Computed values

Within RPA@r2SCAN, carbon monoxide (CO) in No. 225 (remark: doubtful: it includes the strain energy of another functional's geometry) is found to have an E − E(P213) of 2978 meV per atom. Within PBEsol+D3, SnBiSe3 in No. 148 ((0001)-plane biaxial strain: +1.6%) is found to have a calculated band gap of 0.0 eV.